Crystal, Symmetry, System, Theory, Remark, Result
potassamide (KNH2), "P21/m, no. 11", -, HSE06, -, calculated layer band gap 3.51 eV
NiSi3P3, P21, "(010) surface, ending in half a plane of Si over P", r²SCAN, -, work function 5.29 eV
elemental silicon (Si), -, B–B complex (BSi–BSi), r²SCAN, -, transition level above valence band (0/-2) 0.10 eV
SnGe2As3, C2/m, -, r2SCAN+rVV10, -, calculated layer band gap 1.48 eV; calculated layer least direct gap 1.57 eV; calculated layer band gap with spin-orbit coupling 1.43 eV
AgCd2GaS4, "I-42m, no. 121", vacant Ga site (VGa), HSE06, further charges may be stable, transition level above valence band (+3/+1) 0.47 eV; transition level below conduction band (+3/+1) 1.63 eV; transition level above valence band (+1/-1) 1.00 eV; transition level below conduction band (+1/-1) 1.10 eV; transition level above valence band (-1/-3) 1.91 eV; transition level below conduction band (-1/-3) 0.19 eV
CuIn3As2Se2, P-4m2, "(100) surface, ending in CuInAsSe over In2AsSe", r2SCAN+rVV10, -, work function 4.87 eV
YNpCl6, C2, -, r2SCAN+rVV10, -, exfoliation energy 9.3 meV/Å²; exfoliation energy 50 meV/atom; layer ionisation energy 5.79 eV; layer electron affinity 3.90 eV
C2H10N2O6P2Zn2, "P21/c, no. 14", vacant N site (VN), r2SCAN+rVV10 with HSE06 band edges, -, transition level above valence band (+1/-1) 3.67 eV; transition level below conduction band (+1/-1) 3.42 eV
hafnium zirconate (HfZrO4), "Pc, no. 7", "Ga–Mg complex (GaHf–MgHf), compositionally ordered alloy", r²SCAN, -, binding energy (positive if they attract) (Ga_Hf(-1) + Mg_Hf(-2) → Ga_Hf–Mg_Hf(-3)) -0.19 eV
GeP4SiZn2, "I-4, no. 82", "Ge on the Zn site (GeZn), site 2a: 0 0 0", r2SCAN with HSE06 band edges, further charges may be stable, zero phonon line (hole capture at charge +1) 1.19 eV; relaxation energy (hole capture at charge +1) 0.24 eV; mean phonon energy (hole capture at charge +1) 38 meV; lower bound on the Huang Rhys factor (hole capture at charge +1) 6.3; classical barrier to nonradiative capture (hole capture at charge +1) 0.94 eV; emission peak if radiative (hole capture at charge +1) 0.95 eV
monoclinic hafnium(IV) oxide, -, Ba–W complex (BaHf–WHf), HSE06, some electrons of Ba_Hf–W_Hf(-3) may be the host's own, binding energy (positive if they attract) (Ba_Hf(-2) + W_Hf(-1) → Ba_Hf–W_Hf(-3)) -0.38 eV
B2Ba2ClO6Yb(001) surface, "P21/m, no. 11", "Ba-terminated, with Cl beneath, from the bulk band edges", HSE06, -, electron affinity 0.93 eV
Ti2InC, P63/mmc, "neutral Ti vacancy, Ti-rich", r²SCAN, -, formation energy 5.06 eV
Cd0.75Pb0.25S, P63mc, random alloy, HSE06, "The cell didn't keep the structure that is given, since its atoms moved up to 1.5 Å from their sites, so its values are those of a distorted form", calculated band gap 2.12 eV
Ba3P4(110) surface, "Fdd2, no. 43", "P-terminated, with Ba beneath, from the bulk band edges", HSE06, -, electron affinity 2.33 eV
CN4Zr5(0001) surface, "R-3m, no. 166", "N-terminated, with Zr, N and Zr beneath", r²SCAN, -, work function 6.01 eV